PET-OMat-S (machine-learned potential) predicts that trigonal Ni2TaP2 (#164) has a formation energy of -0.60 eV/atom. r²SCAN gives a neutral Cd vacancy (site 1 of 4) in Cd4HgZn3Se8 (Cm) (32-atom cell) a mean outward shift of the defect site's first shell of neighbours of -0.177 Å and a largest shift of a host atom of 0.372 Å. r²SCAN predicts that Ni substituting for Co in TaCoGe (F-43m) (1 in 8) has a substitution energy of 0.75 eV. r²SCAN gives WMo2Cr (P4mm) a volume of 14.7 Å³/atom. HSE06 gives Mn substituting for Fe (Mn_{Fe}) in tetragonal TlFe2S2 (#139) (1/10 substitution) a density of states within about 0.4 eV of the Fermi level of 0.215 states/eV per atom. HSE06 gives Bi substituting for Se (Bi_{Se}) in chalcopyrite GaCuSe2 (#122) (1/16 substitution) (remark: doubtful: it includes the strain energy of another functional's geometry) a substitution energy of 2.47 eV. PET-OMAD-S (machine-learned potential) predicts that tetragonal MoWTa (#107) has a formation energy of -0.12 eV/atom. HSE06+D3(BJ) gives Cl substituting for S (Cl_{S}) in trigonal PdSeS (#156) (1/9 substitution) a density of states within about 0.4 eV of the Fermi level of 0.250 states/eV per atom. Stillinger-Weber (force field) predicts that Cd2HgSe2Te (Imm2) has a lowest optical phonon at the zone centre (negative if imaginary) of 58.60 cm⁻¹. LDA predicts that a neutral Rh vacancy defect (Vac_{Rh}) in cubic Ni4RhTa (#216) (supercell of 24 atoms) has a density of states within about 0.4 eV of the Fermi level of 1.065 states/eV per atom. HSE06 predicts that InGa3AlP5 (Cm) has a shortest distance between two atoms of 2.363 Å. PBEsol gives La4SiP2Se (P-1) a formation energy of -1.45 eV/atom. PBEsol predicts that Pb substituting for Al (Pb_{Al}) in cubic Al2FeRu (#225) (1/16 substitution) (remark: doubtful) has a net spin moment of the cell of 8.646 μB. r²SCAN gives triclinic Zn3Au9La (#2) a lattice constant a of 5.356 Å, a lattice constant b of 6.917 Å and a lattice constant c of 7.233 Å. BEEF-vdW predicts that Ag substituting for Cu (Ag_{Cu}) in tetragonal Cu2SiTe4 (#111) (1/8 substitution) (remark: doubtful: it includes the strain energy of another functional's geometry) has a substitution energy of 0.20 eV. HSEsol gives a (100) surface slab of Pd2BaSb2 (film thickness ~7 Å) a density of states within about 0.2 eV of the Fermi level of 0.473 states/eV per atom.